| Compound | Space group | Theory | Remark | Result |
|---|---|---|---|---|
| triclinic C10H8ClNO2S | P-1, no. 2 | rVV10 | - | Voigt–Reuss–Hill shear modulus 4.17 GPa; VRH Young's modulus 11.20 GPa; ν_VRH 0.344 |
| HfMnIr2Co2Al2 | P-4m2 | MACE-MPA-0 (machine-learned potential) | - | Voigt–Reuss–Hill shear modulus 77.37 GPa; VRH Young's modulus 205.2 GPa; elastic stiffness c11 325.5 GPa; elastic stiffness c12 87.63 GPa; elastic stiffness c13 177.3 GPa; elastic stiffness c33 232.1 GPa |
| YHf4Mn5 | P4/mmm | PET-OMat-S (machine-learned potential) | - | Voigt–Reuss–Hill shear modulus 47.57 GPa; VRH Young's modulus 121.7 GPa; elastic stiffness c11 174.1 GPa; elastic stiffness c12 60.66 GPa; elastic stiffness c13 55.84 GPa; elastic stiffness c33 140.3 GPa |
| orthorhombic TbNaO2 | Imma, no. 74 | SevenNet-0 (machine-learned potential) | - | Voigt–Reuss–Hill shear modulus 61.92 GPa; VRH Young's modulus 154.6 GPa; highest zone-center phonon frequency of the computed cell 511.8 cm-1; ΔE vs. R-3m order 81.61 meV per atom; ν_VRH 0.249; polycrystalline longitudinal elastic wave velocity vl 5.356 km s⁻¹ |
| tetragonal CrAgCuO4 | I-4, no. 82 | PET-MAD-S 1.6 (machine-learned potential) | - | Voigt–Reuss–Hill shear modulus 9.18 GPa; VRH Young's modulus 26.30 GPa; elastic stiffness c11 84.58 GPa; elastic stiffness c12 55.07 GPa; elastic stiffness c13 62.45 GPa; elastic stiffness c33 63.65 GPa |
| CdGeI4 | C2/m | BEEF-vdW | - | Voigt–Reuss–Hill shear modulus 5.49 GPa; VRH Young's modulus 14.18 GPa; ν_VRH 0.292 |
| orthorhombic PdO2F | C2221, no. 20 | PET-OMat-S (machine-learned potential) | - | Voigt–Reuss–Hill shear modulus 21.89 GPa; VRH Young's modulus 55.63 GPa; ν_VRH 0.271; polycrystalline longitudinal elastic wave velocity vl 3.623 km s⁻¹; transverse elastic wave velocity in the polycrystal 2.031 km s⁻¹; Debye temperature derived from elastic moduli 291.4 K |
| Na2Ge4O9 | Pca21 | SevenNet-0 (machine-learned potential) | - | Voigt–Reuss–Hill shear modulus 30.97 GPa; VRH Young's modulus 80.86 GPa; ν_VRH 0.306; polycrystalline longitudinal elastic wave velocity vl 5.153 km s⁻¹; transverse elastic wave velocity in the polycrystal 2.726 km s⁻¹; Debye temperature derived from elastic moduli 388.2 K |
| Rb4CsI5 | Immm | r²SCAN | - | Voigt–Reuss–Hill shear modulus 5.22 GPa; VRH Young's modulus 13.47 GPa; ν_VRH 0.289; polycrystalline longitudinal elastic wave velocity vl 2.240 km s⁻¹; transverse elastic wave velocity in the polycrystal 1.219 km s⁻¹ |
| NiPdSi | P4/nmm | MACE-MPA-0 (machine-learned potential) | - | Voigt–Reuss–Hill shear modulus 48.56 GPa; VRH Young's modulus 131.7 GPa; elastic stiffness c11 227.1 GPa; elastic stiffness c12 128.2 GPa; elastic stiffness c13 109.1 GPa; elastic stiffness c33 226.0 GPa |
| monoclinic SnCaK2Se4 | P2/m, no. 10 | PET-MAD-S 1.6 (machine-learned potential) | - | Voigt–Reuss–Hill shear modulus 21.70 GPa; VRH Young's modulus 53.81 GPa; ν_VRH 0.240; polycrystalline longitudinal elastic wave velocity vl 3.982 km s⁻¹; transverse elastic wave velocity in the polycrystal 2.329 km s⁻¹; Debye temperature derived from elastic moduli 251.2 K |
| orthorhombic YSrF5 | Immm, no. 71 | PET-MAD-S 1.6 (machine-learned potential) | - | Voigt–Reuss–Hill shear modulus 17.93 GPa; VRH Young's modulus 48.93 GPa; ν_VRH 0.364; polycrystalline longitudinal elastic wave velocity vl 5.067 km s⁻¹; transverse elastic wave velocity in the polycrystal 2.342 km s⁻¹; Debye temperature derived from elastic moduli 290.8 K |
| rhombohedral TaYMg2O6 | R3, no. 146 | PBEsol | - | Voigt–Reuss–Hill shear modulus 77.25 GPa; VRH Young's modulus 197.1 GPa; elastic stiffness c11 270.9 GPa; elastic stiffness c12 117.7 GPa; elastic stiffness c13 83.51 GPa |
| Fe2CoPd3Ni2 | R3m | EAM (force field) | - | Voigt–Reuss–Hill shear modulus 51.35 GPa; VRH Young's modulus 139.1 GPa; elastic stiffness c11 250.3 GPa; elastic stiffness c12 125.0 GPa; elastic stiffness c13 104.9 GPa; elastic stiffness c33 267.4 GPa |
| orthorhombic Cu2Ba3O5 | Immm, no. 71 | CHGNet 0.3.0 (machine-learned potential) | - | Voigt–Reuss–Hill shear modulus 36.19 GPa; VRH Young's modulus 95.33 GPa; ν_VRH 0.317; polycrystalline longitudinal elastic wave velocity vl 4.698 km s⁻¹; transverse elastic wave velocity in the polycrystal 2.431 km s⁻¹; Debye temperature derived from elastic moduli 316.4 K |
| MgMnRu4Ga2 | Immm | PET-OMat-S (machine-learned potential) | - | Voigt–Reuss–Hill shear modulus 84.16 GPa; VRH Young's modulus 218.1 GPa; highest zone-center phonon frequency of the computed cell 341.0 cm-1; relative energy vs. the P4/mmm ordering with 100% heteroatomic pairs 2.806 meV per atom; ν_VRH 0.296; polycrystalline longitudinal elastic wave velocity vl 5.599 km s⁻¹ |
| ZrPt6Cu | P4/mmm | PET-MAD-S 1.6 (machine-learned potential) | - | Voigt–Reuss–Hill shear modulus 75.22 GPa; VRH Young's modulus 199.0 GPa; elastic stiffness c11 264.4 GPa; elastic stiffness c12 137.4 GPa; elastic stiffness c13 153.5 GPa; elastic stiffness c33 270.1 GPa |
| tetragonal MnY3O | P4/mbm, no. 127 | PET-OMat-S (machine-learned potential) | - | Voigt–Reuss–Hill shear modulus 29.14 GPa; VRH Young's modulus 76.48 GPa; elastic stiffness c11 130.1 GPa; elastic stiffness c12 23.95 GPa; elastic stiffness c13 58.67 GPa; elastic stiffness c33 74.66 GPa |
| Au2Al2SeTe3 | C2 | SevenNet-0 (machine-learned potential) | - | Voigt–Reuss–Hill shear modulus 10.89 GPa; VRH Young's modulus 30.39 GPa; ν_VRH 0.396; polycrystalline longitudinal elastic wave velocity vl 3.143 km s⁻¹; transverse elastic wave velocity in the polycrystal 1.306 km s⁻¹; Debye temperature derived from elastic moduli 142.2 K |
| rhombohedral HgPtF6 | R-3, no. 148 | SevenNet-l3i5+D3(BJ) (machine-learned potential) | - | Voigt–Reuss–Hill shear modulus 11.04 GPa; VRH Young's modulus 30.26 GPa; elastic stiffness c11 54.65 GPa; elastic stiffness c12 28.76 GPa; elastic stiffness c13 33.61 GPa; elastic stiffness c33 51.13 GPa |
| monoclinic Pt2SnWS8 | C2/m, no. 12 | PET-OMat-S (machine-learned potential) | - | Voigt–Reuss–Hill shear modulus 23.46 GPa; VRH Young's modulus 59.34 GPa; ν_VRH 0.265; polycrystalline longitudinal elastic wave velocity vl 3.522 km s⁻¹; transverse elastic wave velocity in the polycrystal 1.993 km s⁻¹; Debye temperature derived from elastic moduli 234.7 K |
| rhombohedral CaBaAsBr | R-3m, no. 166 | PBEsol | - | Voigt–Reuss–Hill shear modulus 13.71 GPa; VRH Young's modulus 35.94 GPa; elastic stiffness c11 52.37 GPa; elastic stiffness c12 30.96 GPa; elastic stiffness c13 24.41 GPa |
| InGa3BAs5 | R3m | PET-MAD-S 1.6 (machine-learned potential) | - | Voigt–Reuss–Hill shear modulus 41.36 GPa; VRH Young's modulus 103.5 GPa; elastic stiffness c11 123.4 GPa; elastic stiffness c12 40.64 GPa; elastic stiffness c13 34.33 GPa; elastic stiffness c33 160.0 GPa |
| AgVF6 | R-3 | r²SCAN | - | Voigt–Reuss–Hill shear modulus 8.78 GPa; VRH Young's modulus 22.98 GPa; elastic stiffness c11 32.90 GPa; elastic stiffness c12 9.36 GPa; elastic stiffness c13 16.40 GPa |
| tetragonal AlAuS2 | P42/m, no. 84 | PET-MAD-S 1.6 (machine-learned potential) | - | Voigt–Reuss–Hill shear modulus 7.79 GPa; VRH Young's modulus 19.51 GPa; elastic stiffness c11 15.58 GPa; elastic stiffness c12 4.27 GPa; elastic stiffness c13 8.56 GPa; elastic stiffness c33 73.35 GPa |
| tetragonal Sc2CS | P-4m2, no. 115 | PET-OMat-S (machine-learned potential) | - | Voigt–Reuss–Hill shear modulus 28.37 GPa; VRH Young's modulus 76.71 GPa; elastic stiffness c11 144.8 GPa; elastic stiffness c12 36.73 GPa; elastic stiffness c13 72.08 GPa; elastic stiffness c33 128.0 GPa |
| tetragonal Ni8AuRhV2 | P-4m2, no. 115 | MACE-MPA-0 (machine-learned potential) | - | Voigt–Reuss–Hill shear modulus 94.96 GPa; VRH Young's modulus 249.2 GPa; elastic stiffness c11 364.6 GPa; elastic stiffness c12 146.9 GPa; elastic stiffness c13 164.1 GPa; elastic stiffness c33 311.8 GPa |
| trigonal NiLaO6I | P312, no. 149 | PBEsol | - | Voigt–Reuss–Hill shear modulus 49.74 GPa; VRH Young's modulus 132.8 GPa; elastic stiffness c11 218.5 GPa; elastic stiffness c12 118.8 GPa; elastic stiffness c13 93.25 GPa; elastic stiffness c33 174.3 GPa |
| monoclinic IrCs4S4 | C2/m, no. 12 | PBEsol | not the ground state | Voigt–Reuss–Hill shear modulus 7.61 GPa; VRH Young's modulus 19.84 GPa; maximum spin magnetic moment on a single atom 1.225 μ_B; ν_VRH 0.304; polycrystalline longitudinal elastic wave velocity vl 2.428 km s⁻¹; transverse elastic wave velocity in the polycrystal 1.287 km s⁻¹ |
| La2GaAl2Sb | P-6m2 | PET-MAD-S 1.6 (machine-learned potential) | - | Voigt–Reuss–Hill shear modulus 32.33 GPa; VRH Young's modulus 83.56 GPa; elastic stiffness c11 112.6 GPa; elastic stiffness c12 55.73 GPa; elastic stiffness c13 45.50 GPa; elastic stiffness c33 91.03 GPa |
| Sn3HfSSe7 | Cm | r2SCAN+rVV10 | - | Voigt–Reuss–Hill shear modulus 19.55 GPa; VRH Young's modulus 48.85 GPa; ν_VRH 0.249 |
| hexagonal ZnCdMgSe3 | P63mc, no. 186 | MACE-MPA-0 (machine-learned potential) | - | Voigt–Reuss–Hill shear modulus 17.55 GPa; VRH Young's modulus 46.67 GPa; elastic stiffness c11 69.93 GPa; elastic stiffness c12 36.77 GPa; elastic stiffness c13 28.12 GPa; elastic stiffness c33 85.03 GPa |